First-principles data

Compound	Symmetry	System	Theory	Remark	Surface energy per unit area [J/m^2]
LiMgTi2NbC2O3	R3m	(0001) surface	r²SCAN	-	0.81
ScNbO4	I41	(130) surface	r²SCAN	-	1.01
AsGaInP	I212121	(110) facet	r²SCAN	-	0.71
Cu2In2Pd5	P42/mnm	(110) facet	r²SCAN	-	1.46
Ca5Sm2Rh	R-3m	(01-18) surface	r²SCAN	-	0.61
O6PbSn2	P42/mnm	(210) facet	r²SCAN	-	1.36
NaNbO2	P63/mmc	(0001) facet	r2SCAN+rVV10	may be polar	2.10
Au2LuMgSn2	P-4m2	(110) facet	r²SCAN	-	1.11
MgSi2P2Cl2	R-3m	(0001) surface	r2SCAN+rVV10	-	0.10
TbBiO3	R3c	(11-20) surface	r²SCAN	perhaps lowered by a distortion	0.90
Ga8Ge	Fmmm	(131) facet	r²SCAN	-	0.49
Au4O5W	I-4	(101) facet	r2SCAN+U	may be polar	0.44
Ge4Ir3Ni	Pm	(011) facet, without spin polarization	r²SCAN	-	1.45
NiO6PtRh2	R3	(01-12) facet	r2SCAN+U	may be polar	1.55
pyrochlore Gd2Mn2O7	-	(111) facet	r²SCAN	may be polar	1.33
Ba3S3Te2Zn	P63/m	(21-30) facet	r2SCAN+rVV10	-	0.48
CuRb3S4Ti	C2221	(021) facet, a different cut	r²SCAN	perhaps lowered by a distortion	0.19
perovskite MnO3V	-	(120) facet	r²SCAN	-	0.82
bismuth(III) telluride (Bi2Te3)	P-3m1	(0001) facet	r2SCAN+rVV10	-	0.14
Au2LiTl	Pmma	(102) facet	r²SCAN	perhaps lowered by a distortion	0.41
As3Ga3Si2	R3m	(02-21) facet	r²SCAN	may be polar	0.94
ScSbTe2I2	C2/m	(101) surface	r2SCAN+D4	perhaps lowered by a distortion	0.12
MgNb2O4	Pnnm	(100) facet	r2SCAN+rVV10	may be polar	2.17
Ca4LaBiTa2O12	R3	(0001) surface	r²SCAN	may be polar	1.13